## GaGdO3 (Pm-3m, #221)
r2SCAN results
polycrystalline shear modulus in the Voigt-Reuss-Hill approximation: 116.8 GPa
isotropic Young's modulus in the Voigt–Reuss–Hill (VRH) scheme: 295.4 GPa
c11: 377.6 GPa
c12: 125.5 GPa
c44: 111.0 GPa
largest local magnetic moment (spin contribution): 6.755 Bohr magnetons

## AuCuV10 (C2/m, #12)
r2SCAN results
distance from gold to the closest atom in its first coordination shell: 2.653 Å
longest Au bond length in the first coordination shell: 3.032 Å

## Mn2FePtNi2 (P4mm)
r2SCAN results
magnetization M: 2.12 μB per atom

## Fe2CaC2 (I4/mmm, #139), at 2 GPa
r2SCAN+SOC results
calculated band gap: 0.00 eV

## half-Heusler CoVSb, noncollinear tetrahedral spin configuration
r2SCAN results
magnetization M: 0.00 μB per atom
experiment: CoVSb (C1b, F-43m): saturation moment per atom 0.06 μB (annealed at 850 C, weak itinerant ferromagnet, static magnetization)

## Cu2K4PSb (Amm2, #38)
PBEsol results
remark: doubtful
average electronic part of the relative permittivity: 6.682
directionally averaged long-wavelength refractive index: 2.585

## PbGeTeO6 (P312, #149)
MS2 results
mean atomic volume: 13.7 Å^3/atom

## InTlF2 (Amm2, #38)
LDA results
ΔEf: -1.73 eV per atom

## Hg2ZnSTe2 (I-4m2)
optPBE-vdW results
polycrystalline shear modulus in the Voigt-Reuss-Hill approximation: 13.41 GPa
isotropic Young's modulus in the Voigt–Reuss–Hill (VRH) scheme: 36.20 GPa
c11: 63.92 GPa
c12: 22.77 GPa
c13: 34.53 GPa
c33: 50.69 GPa

## HgMg2S2Se (R3m)
SCAN0 results
calculated smallest valence-to-conduction band gap at the same k-point: 2.447 eV

## SnCd2S2Te (P-3m1, #164)
PET-OMAD-S (machine-learned potential) results
polycrystalline shear modulus in the Voigt-Reuss-Hill approximation: 24.53 GPa
isotropic Young's modulus in the Voigt–Reuss–Hill (VRH) scheme: 65.11 GPa
c11: 96.26 GPa
c12: 47.94 GPa
c13: 48.68 GPa
c33: 83.94 GPa

## Cr2C (Fddd)
r2SCAN results
longest C bond length in the first coordination shell: 2.177 Å

## WS3 (Pm-3m, #221), uniaxially strained by -0.5% along [111]
TM results
remark: doubtful: the k-mesh, or the interpolation on it, may be too coarse
strain energy: 0.151 meV per atom
σ (uniaxial, tension positive): -0.352 GPa

## PtCr2WC (P4/mmm, #123), biaxial ε∥ = -0.5%, (001) plane
PBEsol+SOC results
calculated band gap: 0.00 eV

## CdPtF6 (P-31c)
SOGGA11 results
remark: doubtful: it includes the strain energy of another functional's geometry
ΔEf: -1.47 eV per atom

## In2AuNi3 (P6/mmm, #191)
LDA results
bulk modulus K: 141 GPa